Computed values

Task: estimate the HSE06 result for Pb2MgO5 in No. 63.
Answer: theoretical smallest valence-to-conduction band separation at the same k-point 1.76 eV, theoretical fundamental gap including spin–orbit effects 1.46 eV and theoretical minimum direct band gap with spin-orbit coupling 1.77 eV